Computed values

At the optB88-vdW level, Ga2O3S3Si2 (space group P1) shows a harmonic average of the effective mass of holes over crystal directions of 1.490 m_e. At the DFT (r2SCAN) level, GeSi7C8 (space group R3m) shows a harmonic average of the effective mass of holes over crystal directions of 0.597 m_e. At the DFT (PBEsol) level, Pb2ZnSeTe2 (space group I-4m2) shows a harmonic average of the effective mass of holes over crystal directions of 0.495 m_e. According to DFT (r2SCAN), Ca4Au2AsP (space group P2/m) (remark: doubtful: the gap is so narrow that the bands may be inverted) has a harmonic average of the effective mass of holes over crystal directions of 0.406 m_e. According to DFT (r2SCAN), AlO4ScZn (space group R3m) (remark: doubtful) has a harmonic average of the effective mass of holes over crystal directions of 1.822 m_e. At the MGGAC level, KInS2 (space group P3m1) (remark: doubtful) shows a harmonic average of the effective mass of holes over crystal directions of 0.964 m_e. At the DFT (PBEsol) level, BrCoO6Sr (space group P312) shows a harmonic average of the effective mass of holes over crystal directions of 3.168 m_e, a Hill shear modulus of 55.25 GPa, a Young's modulus E in the Hill approximation of 142.2 GPa, an elastic constant C11 of 239.8 GPa and an elastic constant C12 of 97.62 GPa. According to WC, BeLi2Si (space group F-43m) has a harmonic average of the effective mass of holes over crystal directions of 0.111 m_e.